{"formula": "CsPbInBrCl5", "sg": "P1", "xc": "r2SCAN meta-GGA", "mean atomic volume [Å³/atom]": 37.7}
{"formula": "orthorhombic AlScGe", "sg": "Cmcm", "xc": "DFT-LDA", "remark": "doubtful: it includes the strain energy of another functional's geometry", "formation enthalpy [eV/atom]": -0.66}
{"formula": "trigonal Zn6Ca2Si3", "sg": "P31m", "case": "neutral Si antisite on the Zn site (4-fold site), supercell size: 33 atoms", "xc": "r2SCAN meta-GGA", "near-Fermi-level density of states (DOS, window half-width ≈ 0.4 eV) [states/eV per atom]": 0.178}
{"formula": "trigonal Zr2Hf3S8Te2", "sg": "P-3m1", "case": "Cl atom occupying a S lattice site (site 1 of 4), 1 out of 32", "xc": "r2SCAN+D3(BJ)", "substitutional energy [eV]": -0.01}
{"formula": "monoclinic BaI2O6", "sg": "C2/c", "case": "Cs atom occupying a Ba lattice site, 1 out of 4", "xc": "MS0", "remark": "doubtful: it includes the strain energy of another functional's geometry", "substitutional energy [eV]": 5.83}
{"formula": "monoclinic Ga7InN8", "sg": "Pm", "case": "Al atom occupying a Ga lattice site (site 2 of 7), 1 out of 14", "xc": "PET-OMAD-S (machine-learned potential)", "substitutional energy [eV]": -1.72}
{"formula": "Cs2CuAuCl2Br4", "sg": "I4/mmm", "case": "(100) surface, 7.5 Å film", "xc": "DFT (PBEsol)", "ionisation energy [eV]": 6.12}
{"formula": "(001) orthorhombic CoGeTe surface", "sg": "Pbca", "case": "thickness t = 5.5 Å", "xc": "r2SCAN meta-GGA", "specific surface energy [J/m2]": 0.75}
{"formula": "tetragonal Pd5Mg2P2", "sg": "P4/mmm", "case": "Au atom occupying a Pd lattice site (14-fold site), 1 out of 20", "xc": "r2SCAN+SOC", "remark": "doubtful: it includes the strain energy of another functional's geometry", "substitutional energy [eV]": 0.24}
{"formula": "tetragonal EuC2", "sg": "I4/mmm", "case": "neutral Eu vacancy, supercell size: 24 atoms", "xc": "DFT (PBEsol)", "near-Fermi-level density of states (DOS, window half-width ≈ 0.4 eV) [states/eV per atom]": 2.063, "spin polarisation in the vicinity of the Fermi level [%]": 96.46, "net spin magnetisation per cell [μ_B]": 46.56, "maximum spin magnetic moment on a single atom [μ_B]": 6.461}
{"formula": "CrAl4", "sg": "I4/m", "case": "(110) surface, 9.1 Å film", "xc": "HISS", "theoretical energy gap [eV]": 0.00}
{"formula": "Ca2RhPdN", "sg": "P4/mmm", "case": "neutral Pd-on-Ca antisite, 40-atom cell, from the pure elements", "xc": "DFT (PBEsol)", "E_f [eV]": 2.23}
{"formula": "trigonal AgPd2S3", "sg": "P-3m1", "case": "neutral S vacancy, relative to the pure elements, supercell of 36 atoms", "xc": "HSE06 hybrid DFT", "remark": "doubtful: it includes the strain energy of another functional's geometry", "E_f [eV]": 1.29}
{"formula": "orthorhombic Cu2O3", "sg": "Cmmm", "case": "neutral Cu self-interstitial, supercell size: 30 atoms", "xc": "DFT-LDA", "near-Fermi-level density of states (DOS, window half-width ≈ 0.4 eV) [states/eV per atom]": 0.667, "net spin magnetisation per cell [μ_B]": 0.000, "maximum spin magnetic moment on a single atom [μ_B]": 0.000}
{"formula": "Cd4HgS3Te2", "sg": "Cm", "xc": "BLYP", "remark": "doubtful: it includes the strain energy of another functional's geometry", "formation enthalpy [eV/atom]": -0.54}
{"formula": "trigonal Ni2CuV18P3", "sg": "P3", "xc": "HSE06 hybrid DFT", "remark": "doubtful: it includes the strain energy of another functional's geometry", "mixing energy relative to V6NiP and V6CuP in the P3 structure [meV/atom]": -0.861}
{"formula": "tetragonal Al3Co8B", "sg": "P422", "xc": "MACE-MPA-0 (machine-learned potential)", "G_Hill [GPa]": 37.16, "Young's modulus E in the Hill approximation [GPa]": 103.7, "maximum zone-centre phonon frequency ω_max of the modelled cell [cm-1]": 559.9, "mixing energy relative to Co2B and Co2Al in the I4/mcm structure [meV/atom]": 40.47, "Poisson's ratio (Voigt–Reuss–Hill average)": 0.395, "longitudinal wave velocity of the polycrystalline aggregate [km/s]": 5.591}
{"formula": "triclinic PtPdTa8", "sg": "P-1", "xc": "r2SCAN meta-GGA", "mean nearest-neighbour (NN) distance of palladium for a coordination number of 14 [Å]": 3.022}
{"formula": "CrWB2", "sg": "I41md", "xc": "RPA@r2SCAN", "mixing energy relative to CrB and WB in the I41/amd structure [meV/atom]": 9.066}
{"formula": "rhombohedral PtZnSr3O6", "sg": "R-3c", "xc": "HSE06 hybrid DFT", "theoretical widest DOS gap near the Fermi level E_F [eV]": 4.338, "theoretical E_gap (HOMO-LUMO) [eV]": 4.338}
{"formula": "calcium titanate-type Al2MgO4", "case": "S atom occupying an O lattice site (next to 2 Al and 2 Mg), 1 out of 40", "xc": "DFT-LDA", "theoretical widest DOS gap near the Fermi level E_F [eV]": 3.737, "theoretical E_gap (HOMO-LUMO) [eV]": 3.737}
{"formula": "tetragonal Ir2Nb", "sg": "I4_1/amd", "xc": "PBEsol+DMFT", "largest screened d-shell local moment in the paramagnetic phase [μ_B]": 0.059, "max. d-shell μ_inst [μ_B]": 1.697, "quasiparticle mass enhancement": 1.048}
{"formula": "monoclinic IrY2Si", "sg": "C2", "case": "Pt atom occupying an Ir lattice site, 1 out of 7", "xc": "DFT (PBEsol)", "substitutional energy [eV]": -0.68}
{"formula": "Al2B6P2Sb5As", "sg": "Cm", "xc": "PET-MAD-S 1.6 (machine-learned potential)", "G_Hill [GPa]": 59.74, "Young's modulus E in the Hill approximation [GPa]": 146.7, "maximum zone-centre phonon frequency ω_max of the modelled cell [cm-1]": 663.7, "Poisson's ratio (Voigt–Reuss–Hill average)": 0.228, "Vickers hardness predicted by an empirical model [GPa]": 9.021, "longitudinal wave velocity of the polycrystalline aggregate [km/s]": 5.857}